Simulation summary

When orthorhombic ZnSnN2 (Pna21) is calculated with SevenNet-l3i5 (machine-learned potential), the energy relative to the Ima2 structure is -356.4 meV/atom.

When low quartz (SiO<sub>2</sub>) is calculated with revPBE (remark: doubtful: it includes the strain energy of another functional's geometry), the energy relative to the Ima2 structure is -15.32 meV/atom.